* TiC (Fm-3m), Ru migration by the vacancy mechanism, on Ti's site, paired with a vacancy of Ti, rich limits set by the pure elements or spontaneous vacancies, ignoring other compounds: optB86b-vdW on r2SCAN geometries (remark: the same calculation in r2SCAN missed its lab check; an upper bound; a lower path may be missing; diffusion in real samples may be far faster) activation energy for diffusion including vacancy formation in the titanium-rich limit 9.58 eV, activation energy for diffusion including vacancy formation in the carbon-rich limit 8.72 eV
* gas-phase ion-pair formation e⁻ + Si(NHtBu) → Si⁻ + NHtBu⁺ (rearranged) + e⁻: r2SCAN-D4//ωB97X-D3(BJ) (remark: not checked against measurements) minimum energy thermochemically required for the reaction at 0 K 7.59 eV
* Ge(100)-2×1 surface saturated with H–Ge–Ge–OH dimers, all oriented the same way within a row, Hf atom (in Cl3Hf; bonded to 3 Cl, and to 2 O of the surface) of the adsorbed product of the step O-H* + HfCl4 → O-HfCl3* + HCl, adsorbate coverage of 0.78 per nm²: r2SCAN ΔSCF on r2SCAN+rVV10 geometries (remark: its lab check passed, but had no case like this; its calibration, in a metal, may not carry over; the product may have lower forms; less sure, as electrons probably drifted into a level that the hole pulls down; less sure for a transition metal in a compound) Hf 4f7/2 XPS binding energy referred to the vacuum level of the surface before adsorption and calibrated to a single measured peak 21.40 eV
* interstitial O in amorphous InGaZnO4, at a site where it rests at charge 0 as a peroxide ion, with O bonded to Ga at 1.96 Å, Zn at 2.07 Å, In at 2.38 Å, and O bonded to Ga at 2.05 Å, Ga at 2.12 Å, In at 2.38 Å: DD-PBE0 (remark: a learned potential made the glass; not checked against measurements, and a related check on crystals missed; a single hole may be bound too weakly; one site in one model; includes a lasting rearrangement of the glass) (0/−1) level's depth below the conduction band minimum 1.05 eV, (−1/−2) level's depth below the conduction band minimum 1.97 eV, (0/−1) level relative to the valence band maximum 2.55 eV, (−1/−2) level relative to the valence band maximum 1.63 eV